Q: What does ωB97M-V//ωB97X-D3(BJ) give for the gas-phase dissociative electron attachment e⁻ + Te(NH2)2 → Te(NH2)⁻ + NH2 (remark: not checked against measurements)?
A: The thermodynamic energy threshold E_thr at 0 K is 0.75 eV.

Q: What does r²SCAN+rVV10 give for an unsupported 4-cation-layer (101) slab cleaved from ferroelectric o-ZrO2 (Pca21) (polar axis c, with 3 H2O taken up on each face and 1 × (H⁺ taken off on the positive face and H⁺ added on the negative face) per 37 Å² cell) (remark: not checked against measurements; sensitive to the arrangement of H)?
A: The E_vac(P+ face) − E_vac(P− face) is -0.36 eV and the change in ionization potential relative to the bare film (from the bulk VBM, averaged over both surfaces) is -0.60 eV.

Q: What does r²SCAN give for an In atom (bonded to 6 O; 3.73 Å from the defect) at interstitial H (charge +1; as a hydroxyl; nearest metals Ga at 2.3 Å, Ga at 2.5 Å, In at 3.2 Å, Ga at 3.4 Å and In at 3.5 Å) in a-InGaZnO4 (cooling rate 270 K/ps) (remark: such values missed their lab check, which had only other elements; a learned potential made the glass; includes a lasting rearrangement of the glass)?
A: The ¹¹⁵In quadrupolar coupling constant C_Q is -174 MHz and the EFG asymmetry parameter η is 0.66.

Q: What does a mean-field microkinetic model on optB88-vdW//rev-vdW-DF2 (worse than guessing on published processes) give for Cu(111) surface under thermal ALD of Cu with [CuCl]3, NH3 and H2 supplied in turn (doses: 10 Pa for 2 s then 100 Pa for 10 s then 100 Pa for 10 s, with 5 s purges) (remark: this model missed its lab check; growth may be false or begin too cold, as the functionals may put it too far downhill; no growth of Cu; that may be false, as this functional puts deposition too far uphill)?
A: The net Cu GPC at 100 °C is 0.011 atoms/nm².

Task: estimate the rev-vdW-DF2 result for cyclo[CH(SiH3)CHCHCHCH](ads) → Cp(ads) + SiH3(ads) on the mixed Ru/Si-terminated (110) surface of CsCl-structured RuSi (remark: it probably has a faster way to split).
Answer: dTS(Si-C), breaking bond 2.78 Å, magnitude of the imaginary vibrational wavenumber at the saddle point, slab kept rigid 155 cm-1, net Bader charge of the adsorbate at the transition state 0.09 e and ZPE difference between transition state and initial state -0.07 eV

Q: What does r²SCAN give for As substituting for Si at the (110) stacking fault in tungsten silicide (WSi2) [#139] (with a shift of 1/4[1-11]) (remark: not checked against measurements)?
A: The E_seg at the site nearest the fault plane, negative for binding is 0.266 eV and the segregation energy at the lowest-energy site near the fault (negative = bound) is 0.042 eV.

Q: What does ωB97M-V//ωB97X-D3(BJ) give for gaseous LaCl3(C2H4) (name: trichloro(ethylene)lanthanum)?
A: The carbon 2p content of the orbital containing the added electron in the relaxed negative ion is 68 %, the lanthanum 5d content of the orbital containing the added electron in the relaxed negative ion is 17 %, the proportion of the additional electron's orbital in the relaxed negative ion not described by the free atoms' occupied shells is 7 % and the r_rms of the extra electron's orbital in the relaxed anion is 1.9 Å.

Q: What does GGA-PBEsol give for a titanium-vacancy complex in hcp cobalt metal [#194] (in the lowest form on its migration path) (remark: a rival form or path lies close; the same calculation in RPBE missed its lab check)?
A: The Ω_rel is -0.6 Å^3.

Q: What does r²SCAN+rVV10 give for Si0.5Ge0.5(100)-(2×1), with one Cl on each dimer atom, after replacing 0.8 Cl per nm² by F (1.23 nm² cell) (remark: from a provisional projection; one random arrangement of the alloy)?
A: The mean ICOHP for F-Si pairs where the added F binds to 1 Si is -8.31 eV and the ICOBI-derived mean bond order of F–Si bonds formed by added F having 1 Si in the first coordination shell is 0.69.

Q: What does HSE give for carbon substituting for oxygen in o-hafnium(IV) oxide [#29] (charge +1, spin 1/2, on the O site with 4 Hf at a mean 2.18 Å, about C1 symmetry, nucleus: O with 4 Hf at 2.14 to 2.22 Å, 2.78 Å from the atom with the most spin) (remark: the electron may be partly the host's own)?
A: The ¹⁷O A-tensor eigenvalue of smallest magnitude is -5.14 MHz, the ¹⁷O principal hyperfine coupling constant (middle by magnitude) is -5.25 MHz, the ¹⁷O HFC principal value Aii (greatest in magnitude) is -13.7 MHz and the core-polarization contribution to the ¹⁷O isotropic hyperfine coupling constant is 2.01 MHz.

Task: estimate the HSE result for interstitial W in wurtzite GaN [P63mc] (charge +3, spin 1/2, about Cs symmetry, nucleus: Ga with 4 N at 1.86 to 2.12 Å and 1 Ga at 2.48 Å, 3.29 Å from the atom with the most spin, mean of 2 alike) (remark: the isotropic part lacks core polarization).
Answer: smallest-magnitude principal value of the ⁶⁹Ga hyperfine tensor 74.1 MHz, middle principal value of A(⁶⁹Ga) by magnitude 74.9 MHz and ⁶⁹Ga principal hyperfine coupling constant (largest in magnitude) 85.1 MHz

Q: What does r²SCAN + a wind-force scattering model give for the migration of a lattice Si atom into a neighboring V_Si site in lutetium monosilicide (LuSi) [#63] (2.47 Å jump with fractional vector 0, 0.16, -0.5) (remark: this method missed its lab check; its sign is often wrong in transition metals)?
A: The electromigration wind-force coefficient K, Z*_wind × ρ, with j parallel to the jump vector (negative = force in the direction of electron flow) is 87 μΩ cm, the electron-wind coefficient K = Z*_wind ρ for current along b (negative for a push along the electron flow) is 172 μΩ cm and the K (= ρ·Z_wind, j ∥ c, negative along the electron flow) is 25 μΩ cm.

Task: estimate the r²SCAN result for the (010) 180° DW in polar Pca21-phase Zr0.75Hf0.25O2 (with the tetragonal pattern reversed and the polar layers in register, which is locally Pbca, cations ordered with one Hf in each 12-atom cell) (remark: not checked against measurements).
Answer: domain wall energy -14.9 mJ/m², barrier for the whole domain wall to move one step, with oxygen crossing the cation plane 217.5 mJ/m² and polarization step across the DW, with oxygen crossing the cation plane 136.4 μC cm⁻²

Task: estimate the r²SCAN+rVV10 result for a neighbouring pair of S vacancies, one in the top and one in the bottom S sublayer, in free-standing monolayer 1T-PtS2 (remark: not checked against measurements).
Answer: ΔHf for q = 0 with α-S as the reservoir 4.46 eV, neutral defect formation energy (Pt-rich) 3.35 eV and neutral defect formation energy (S-rich) 4.46 eV

Q: What does r²SCAN give for a complex of zinc substituting for indium and a vacant indium site in bixbyite diindium trioxide (in the lowest form on its migration path) (remark: the pair may not be bound; a rival form or path lies close; not checked against measurements)?
A: The lowest eigenvalue of the elastic dipole tensor in charge state -4, with the Fermi level at the VBM (positive for lattice expansion) is 5.5 eV, the intermediate principal component of the defect elastic dipole in charge state -4, Fermi energy at the valence-band maximum, positive for a defect that expands the host is 6.2 eV and the largest principal value of the elastic dipole tensor in charge state -4 with the Fermi level at the VBM (positive for lattice expansion) is 11.4 eV.

Q: What does ωB97M-V//ωB97X-D3(BJ) give for the gas-phase DI channel e⁻ + SOBr2 → 2e⁻ + SOBr⁺ + Br (remark: not checked against measurements)?
A: The thermodynamic energy threshold E_thr at 0 K is 10.88 eV.

Q: What does GGA-PBEsol give for P at an Al site of the [1-10] Σ3 (112) symmetric tilt grain boundary in ordered L1_2 Al3Sc (one solute atom per 1.64 nm²) (remark: not checked against measurements)?
A: The min E_seg vs. substitutional solute in bulk Al3Sc (E_seg < 0: segregation favored) is -1.10 eV.

Q: What does B2GP-PLYP-D3(BJ)//ωB97X-D3(BJ) give for gaseous MoBr4 (name: molybdenum tetrabromide) (remark: the singlet is spin-contaminated, so the true gap is probably about twice this)?
A: The ΔE(triplet → singlet) excluding zero-point energy is 0.34 eV.

Task: estimate the r²SCAN ΔSCF on r²SCAN+rVV10 geometries result for an S atom (bonded to 3 O and C) of intact adsorbed MeSO3H on bare Ru(0001) surface (coverage 0.99 per nm²) (remark: not checked against measurements; at best metastable, as a reacted form is lower).
Answer: core-level S 2p3/2 binding-energy shift (relative to S bonded to 3 O and C in gaseous MeSO3H, after adding the adsorbate-free surface's work function) -0.55 eV, initial-state part of the S 2p3/2 shift (relative to S bonded to 3 O and C in gaseous MeSO3H, after adding the adsorbate-free surface's work function) 2.09 eV and final-state (screening) part of the S 2p3/2 shift (relative to S bonded to 3 O and C in gaseous MeSO3H, after adding the adsorbate-free surface's work function) -2.64 eV

Task: estimate the rev-vdW-DF2 on r²SCAN+rVV10 geometries result for the reaction Al-O + H2O → Al-OH + H-O of one molecule with one Al-O bond in Al2O3 in the amorphous state (at one 1.95 Å bond picked as typical, with the attacked Al bonded to 5 O, and the leaving O to 3 Al at angles of 98° and 121° to the bond) (remark: the same calculation in r2SCAN+rVV10 missed its lab check on reaction energies; a learned potential made the glass; other bonds change too; the search is unsure in glasses with a metal; includes a lasting rearrangement of the glass).
Answer: ΔE_rxn (vs. free molecule + empty glass, negative = favourable) 1.00 eV

Task: estimate the scalar-relativistic CCSD(T) result for the isolated neutral Se–Sn diatomic system (lowest electronic state found, relative to the separate atoms) (remark: not checked against measurements).
Answer: interaction energy at a separation of 2 Å -2.828 eV and interaction energy at a separation of 2.2 Å -4.310 eV

Q: What does r²SCAN give for an O atom (bonded to 4 In at 2.10 to 2.43 Å) in amorphous In-Ga oxide (In:Ga = 3:1) (defect-free, quenched sample 1) (remark: such values missed their lab check; a learned potential made the glass; the sign means little, as η is near 1)?
A: The ¹⁷O C_Q is 3.04 MHz and the EFG asymmetry parameter η is 0.90.

Task: estimate the r²SCAN on r²SCAN+rVV10 geometries result for a surface Mo atom (bonded to 10 Mo, and to Si of the adsorbate; 0.1 Å above the adsorbate-free surface's top heavy atom) beside reacted SiHCl3 (split into SiH (on Mo) and 3 × Cl (on Mo)) on bare Mo(110) surface (coverage 0.89 per nm²) (remark: other products may be lower).
Answer: net Bader charge of the molybdenum atom in the ground state 0.10 e and net Bader charge of the core-ionized molybdenum atom, core-hole charge included -0.35 e

Q: What does optB88-vdW//r²SCAN+rVV10 give for the reaction Mo(NtBu)2(NMe2)2 → Mo(NtBu)2(NMe2)* + NMe2* (Mo(NtBu)2(NMe2)2 = bis(tert-butylimido)bis(dimethylamido)molybdenum) on amorphous TiO2 surface bearing 4.1 OH groups per nm² (1.46 nm² cell) (remark: r2SCAN+rVV10 missed its lab check on barriers; a higher saddle may lie on the way; a lower path may exist; one patch of a glass that a learned potential made; the saddle covers only part of the step; the saddle may be that of another motion)?
A: The activation energy from the adsorbed state is 0.30 eV and the ΔETS (vs. separated reactants) is -1.53 eV.